{"compound": "Si0.5Ge0.5(100)-(2×1), with one H on each dimer atom, then modified (added HF: 3.3 per nm²)", "system": "recoil ejection of GeH2 from the surface, kick along the outward normal to the group GeH2 as a whole, which has 2 Ge-Si bonds to the surface and whose Ge lies 3.16 Å below the highest atom, 1.22 nm² cell at 0 K, one trajectory after a recoil of 6.368 eV", "method": "r2SCAN molecular dynamics", "magnetic moment within the GeH2's atomic spheres (at 13.3 fs) [μB]": 0.00, "magnetic moment within the GeH2's atomic spheres (at 28.3 fs) [μB]": 0.00, "magnetic moment within the GeH2's atomic spheres (at 46.3 fs) [μB]": 0.00, "magnetic moment within the GeH2's atomic spheres (at 74.8 fs) [μB]": 0.00, "magnetic moment within the GeH2's atomic spheres (at 141.7 fs) [μB]": 0.00, "magnetic moment within the GeH2's atomic spheres (at 222.34 fs) [μB]": 0.00}